Calculated properties

Formula, Symmetry, System, Method, Remark, Result
Co₆PdPt₅, Immm, -, r2SCAN, -, volume 13 Å³ per atom
AlAu3O6, P-1, -, MACE-MPA-0+D3(BJ) (machine-learned potential), -, volume 13 Å³ per atom
CdHfMgZn, Pmmm, -, r2SCAN, -, volume 19 Å³ per atom
FeNaO₃, R-3, -, HSE06, -, theoretical band gap 2.5 eV
CSe₂ (carbon diselenide), Pbcn, -, r²SCAN+D3(BJ), doubtful, hole mass (harmonic mean over directions) 0.800 m_e
AsHgSbSr₂, Cmc2₁, -0.5% biaxial strain parallel to (001), HSE06, -, theoretical band gap 0.5 eV
Au₈Fe₂Nb, C2/m, -, HSE06, -, net magnetic moment 0.5 μB per atom
Au₆InSn, Cmmm, -, rSCAN, doubtful: it includes the strain energy of another functional's geometry, formation energy -0.1 eV per atom